Formula  Case  Functional  Remark  Result
F_O defect in amorphous InGaZnO4 with a low mass density of 5.24 g cm⁻³  at an O site originally bonded to Ga at 1.81 Å, Ga at 1.85 Å, Zn at 2.01 Å  HISS  a learned potential made the glass; not checked against measurements; one site in one model; may include the glass's own relaxation; the ion has left its site, so it's more like an interstitial near a neutral vacancy  trap depth E_c − E_t (+/-) -0.26 eV
nitrogen substituting for oxygen in amorphous indium zinc oxide with In:Zn = 1:3  at an O site originally bonded to Zn at 1.96 Å, Zn at 1.96 Å, Zn at 1.99 Å, In at 2.18 Å  HSE06 (relaxed in HSE06)  a learned potential made the glass; not checked against measurements, and a related check on crystals missed; one site in one model; may include the glass's own relaxation  trap depth E_c − E_t (+/0) 0.79 eV; trap depth E_c − E_t (0/-) 0.53 eV; trap level E_t − E_v (+/-) 1.33 eV; trap level E_t − E_v (+/0) 1.20 eV; trap level E_t − E_v (0/-) 1.46 eV
amorphous Ga2O3 with one O atom replaced by N  at an O site originally bonded to Ga at 1.81 Å, Ga at 1.87 Å, Ga at 1.92 Å  HSE06 (relaxed in HSE06)  a learned potential made the glass; not checked against measurements, and a related check on crystals missed; the RPA puts such levels lower in energy; one site in one model  trap depth E_c − E_t (+/-) 1.73 eV
O_i defect in amorphous In-Ga oxide, cation ratio In:Ga = 1:2  at a site where it rests at charge 0 as a peroxide ion, with O bonded to Ga at 1.97 Å, Ga at 1.99 Å, and O bonded to Ga at 2.13 Å, In at 2.23 Å  HISS  a learned potential made the glass; not checked against measurements, and a related check on crystals missed; a single hole may be bound too weakly; one site in one model  trap depth E_c − E_t (0/-) 0.74 eV; trap depth E_c − E_t (-/2-) 2.01 eV; trap level E_t − E_v (0/-) 3.21 eV; trap level E_t − E_v (-/2-) 1.94 eV
nitrogen substituting for oxygen in amorphous gallium zinc oxide with Ga:Zn = 1:5  at an O site originally bonded to Ga at 1.82 Å, Zn at 1.94 Å, Zn at 2.07 Å, Zn at 2.11 Å  r2SCAN  a learned potential made the glass; not checked against measurements, and a related check on crystals missed; the RPA puts such levels lower in energy; one site in one model; includes a lasting rearrangement of the glass  trap depth E_c − E_t (+/-) 0.66 eV
defect of charge +2 consisting of holes self-trapped as a peroxide in an amorphous oxide of indium, gallium and zinc in the atomic ratio 4:2:3  on atoms within a few Å of an O site at the top of the valence band, originally bonded to Zn at 1.90 Å, In at 2.04 Å, In at 2.17 Å  r2SCAN  a learned potential made the glass; not checked against measurements, and a related check on crystals missed; a single hole may be bound too weakly; one site in one model  trap depth E_c − E_t (2+/+) 0.79 eV; trap level E_t − E_v (2+/+) 0.24 eV
H interstitial in amorphous In-Ga-Zn-O (In:Ga:Zn = 2:1:1)  171-atom sample no. 1  HSE06 (relaxed in HSE06)  a learned potential made the glass; not checked against measurements; the RPA puts such levels lower in energy  energy below the CB edge at which the formation energies of the most stable +1 site and the most stable -1 site cross (hydride only for charge -1) -0.88 eV; energy of the conduction band minimum relative to the (+1/-1) transition level, between each charge state's most favourable site -0.54 eV
interstitial H in amorphous In-Ga-Zn oxide (In:Ga:Zn = 10:1:1)  177-atom sample no. 3  HSE06 (relaxed in HSE06)  a learned potential made the glass; not checked against measurements; the RPA puts such levels lower in energy  energy below the CB edge at which the formation energies of the most stable +1 site and the most stable -1 site cross (hydride only for charge -1) -1.22 eV; energy of the conduction band minimum relative to the (+1/-1) transition level, between each charge state's most favourable site -1.11 eV